{"formula": "amorphous HfO₂ with an amorphous La₂O₃ overlayer", "case": "O atom (bonded to 3 La at 2.26 to 2.37 Å; 3.8 Å from the defect's centre; 6.2 Å into the amorphous La2O3 from the interface) at an O vacancy (charge +1; spin moment 1 μB; 3.5 Å into the amorphous La2O3 from the interface) in a stack", "xc": "HSE06 ΔSCF", "remark": "atoms' shifts narrowly missed their lab check; one small model of the interface; the mean of any spin-split line", "O 1s XPS peak shift toward higher binding energy from the average position inside the amorphous La₂O₃ before the defect is introduced [eV]": -0.17}
{"formula": "amorphous InGaO_x (In/Ga = 3/1)", "case": "O atom (bonded to 4 In; 3.78 Å from the defect) at an O vacancy (charge 0; the missing O was bonded to 3 In; nearest metals In at 1.6 Å, In at 1.8 Å, In at 2.3 Å, Ga at 3.6 Å and In at 3.8 Å)", "xc": "DFT-r2SCAN", "remark": "such values missed their lab check; a learned potential made the glass", "¹⁷O quadrupolar coupling constant C_Q [MHz]": 2.43, "η (EFG)": 0.82}
{"formula": "free-standing Hf₀.₅Zr₀.₅O₂ slab (parent phase: polar orthorhombic Pca21, orientation: (011), cation layers: 8)", "case": "alternating hafnium and zirconium planes, polar along c, strained -3% in both in-plane directions, both faces bare", "xc": "r2SCAN on r2SCAN+rVV10 geometries", "remark": "not checked against measurements", "relative energy of the identically strained bulk counterpart (unstrained monoclinic P21/c bulk taken as zero) [meV per cation]": 141.7}
{"formula": "CHOH adsorbed on Ir(100)", "xc": "rev-vdW-DF2", "net adsorbate charge (Bader partitioning of the electron density) [e]": -0.06, "adsorption-induced work function change at a coverage of one adsorbate per 1.19 nm² [eV]": -0.05, "highest harmonic vibrational frequency of the adsorbate [cm^-1]": 3259}
{"formula": "isolated Au(ads) at step B (triangular microfacet) of Pd(111)", "xc": "transition-state theory on PBEsol", "remark": "the same calculation in r2SCAN+rVV10 missed its lab check on barriers; the program warned about an electronic state", "interlayer mass-transport rate per path, hopping mechanism, downward, at 25 °C [s⁻¹]": 2100, "interlayer mass-transport rate per path, hopping mechanism, downward, at 100 °C [s⁻¹]": 130000, "interlayer mass-transport rate per path, hopping mechanism, downward, at 250 °C [s⁻¹]": 1.3e+07, "interlayer mass-transport rate per path, hopping mechanism, downward, at 400 °C [s⁻¹]": 1.8e+08}
{"formula": "clean monoclinic ZrO₂(001) slab", "case": "surface O atom (bonded to 2 Zr, and to Si of the adsorbate; 0.1 Å above the adsorbate-free surface's top heavy atom) beside reacted SiMe3Cl (split into C3H9Si (on O) and Cl (on Zr)), adsorbate coverage of 0.93 per nm²", "xc": "r2SCAN on r2SCAN+rVV10 geometries", "remark": "the surface is metastable, as it has a lower form; other products may be lower", "ground-state Bader charge of O [e]": -1.51, "O Bader charge (core-hole state, incl. hole charge) [e]": -0.89}
{"formula": "a CuInP2S6-type monolayer of CuAlP2Se6", "case": "in a form with no polar shift, on the polar form's lattice", "xc": "HSE06 on r2SCAN+rVV10 geometries", "remark": "not checked against measurements; rough at this method's coarser settings", "energy difference from the polar phase [meV per 10-atom cell]": 47.78}
{"formula": "thermal ALD of CoSi2 on Co/Si-terminated CoSi2(110) from Co(tmeda)Cl2, then SiCl4, then H2", "case": "doses: 10 Pa for 2 s then 100 Pa for 10 s then 100 Pa for 10 s, with 5 s purges, tmeda: tetramethylethylenediamine", "xc": "a mean-field microkinetic model on rev-vdW-DF2 (worse than guessing on published processes)", "remark": "this model missed its lab check; growth from the precursor alone may be false; the model has no sink for the precursor's carbon, so any that stays limits growth; no growth of CoSi2; that may be false, as this functional puts deposition too far uphill", "net Co GPC at 100 °C [atoms/nm²]": 0.020, "net Si GPC at 100 °C [atoms/nm²]": 0.0094}
{"formula": "polar orthorhombic (Pca21) Hf₀.₅Zr₀.₅O₂ with Mg on 6.25% of the cation sites and compensating vacancies on 3.12% of the O sites", "case": "Hf₁₅Zr₁₅Mg₂O₆₂ SQS supercell, one configuration, matched to the polar phase's (001) plane at 0% biaxial strain, own lowest-energy orientation", "xc": "r2SCAN+rVV10", "average volume per cation [Å3]": 33.43, "average biaxial film stress σf (compressive negative) [GPa]": 0.1}
{"formula": "the gas-phase oxidative addition Rh(Me-amd)(CO)2 + HBr → RhH(Me-amd)Br(CO)2", "case": "Me-amd: N,N'-dimethylacetamidinate", "xc": "ωB97M-V//ωB97X-D3(BJ)", "remark": "this method missed its lab check on activation energies", "enthalpic barrier at 298 K from infinitely separated reactants along the singlet reaction path [kJ mol⁻¹]": 37.5}
{"formula": "H-covered Ge(111) with one adatom bound to each topmost Ge", "case": "etch step (*Ge)GeH3 + HCl(g) → *GeH + GeH3Cl(g) (HCl breaking the last Ge-Ge back bond), simulation box with 1.25 nm² in-plane area", "xc": "transition-state theory on r2SCAN+rVV10", "remark": "this method missed its lab check on barriers", "log base 10 of the number of barrier crossings per second per open site from the gas at 25 °C and 1 Torr": -21.0, "log base 10 of the number of barrier crossings per second per open site from the gas at 250 °C and 1 Torr": -11.0, "log base 10 of the number of barrier crossings per second per open site from the gas at 600 °C and 1 Torr": -5.6, "common logarithm of the rate coefficient in s⁻¹ for crossing the barrier from the adsorbed state at 25 °C": -15.2}
{"formula": "bare Cu(100)", "case": "Si atom (in H8NSi3; bonded to 3 H and N) of reacted trisilylamine (split into H8NSi3 (on Cu) and H (on Cu)), coverage 0.99 per nm²", "xc": "RPBE ΔSCF on r2SCAN+rVV10 geometries", "remark": "its lab check passed, but had no case like this; other products may be lower", "BE(Si 2p3/2) relative to the Fermi edge with single-line experimental calibration [eV]": 101.06}